Simulation summary

crystal & case & theory & remark & log₁₀(r(TiN(100))/r(SiO2)), T = 250 °C & log₁₀(r(TiN(100))/r(SiO2)), T = 400 °C \\
\hline
bare TiN(100) versus amorphous SiO2 with 4.1 OH per nm² & initial uptake of MoCl5 after the inhibitor butyl(dimethylamino)dimethylsilane (100 Pa; a full layer wherever it stays), precursor at 10 Pa & transition-state theory on r2SCAN+rVV10 (no better than guessing on published processes) & this method missed its lab check on sticking probabilities; first steps on ideal surfaces, not a film's selectivity; one patch of a glass that a learned potential made; the slab has a lower form; this approach missed its lab check on selectivity; uptake on SiO2 is rough; uptake on TiN(100) may be too high & 9.7 & 8.6 \\